Y3RhIn2Al3 (P-62m) was studied in r2SCAN, where its interband ε2 at 0.5 eV equals 40, its interband ε2 at 0.75 eV equals 34, its interband ε2 at 1 eV equals 25, its interband ε2 at 1.25 eV equals 19, its interband ε2 at 1.5 eV equals 18 and its interband ε2 at 2 eV equals 21.

Within r2SCAN+rVV10, C20H30N2O6P2 (No. 2) is found to have a formation energy of -0.35 eV/atom.

C4H8ClCuOS (No. 14) was studied in r2SCAN+rVV10, where its effective mass of electrons equals 2.80 mₑ.

Within r2SCAN+U, NaMgCrF6 (No. 163) is found to have an energy above the ground-state hull of 7 meV/atom and a density ρ of 3.18 g/cm3.

Within r2SCAN, Sc4AuZn3 (P4/mmm) is found to have a width of the hyperbolic region of 0.00 eV and a mean imaginary dielectric constant ε₂ due to interband transitions at wavelengths of 800 to 2500 nm of 21.

Within r2SCAN+rVV10 shifted to the HSE06 gap, SrTeS3 (No. 19) is found to have a calculated absorption onset energy minus bandgap of 0.59 eV, an energy at which direct absorption first reaches 10 per micrometre of 3.00 eV, a direct optical absorption coefficient α at λ = 589 nm of 0.00 per μm and a maximum theoretical PV efficiency for a 0.5-micrometer-thick absorber (direct absorption only) of 7.4 %.

Sr2PtAu3In4 (No. 115) was studied in r2SCAN, where its calculated bandgap energy equals 0.00 eV.

K3Ba2TcO6 (No. 12) was studied in r2SCAN, where its V/N equals 17.7 Å³ per atom.

BaYCuTeSe2 (No. 63) was studied in r2SCAN+rVV10 shifted to the HSE06 gap, where its refractive index in the long-wavelength limit equals 2.61, its high-frequency dielectric constant equals 6.82, its n at 589 nm equals 2.87, its double refraction at long wavelengths equals 0.103, its birefringence value (Δn) at λ = 589 nm equals 0.126 and its energy at which direct absorption first reaches 1 per micrometre equals 2.29 eV.

Within r2SCAN, Ta6MoOs (No. 139) is found to have a tantalum 5d density of states at the Fermi energy per eV per tantalum atom of 0.51, a molybdenum 4d density of states at the Fermi energy per eV per molybdenum atom of 0.40 and an osmium 5d density of states at the Fermi energy per eV per osmium atom of 0.22.

Sr3Pd2Al4 (C2/m) was studied in r2SCAN, where its EFG tensor eigenvalue Vzz for Pd equals -5.34 ×10²¹ V/m², its ηQ(Pd) equals 0.36, its Pd quadrupolar coupling constant CQ (absolute value) equals 85.3 MHz and its maximum palladium nuclear quadrupole resonance (NQR) frequency equals 25.0 MHz.

Fe6CoPt12 (No. 148) was studied in r2SCAN, where its iron 3d density of states at the Fermi energy per eV per iron atom equals 0.87, its cobalt 3d density of states at the Fermi energy per eV per cobalt atom equals 0.97 and its platinum 5d density of states at the Fermi energy per eV per platinum atom equals 0.40.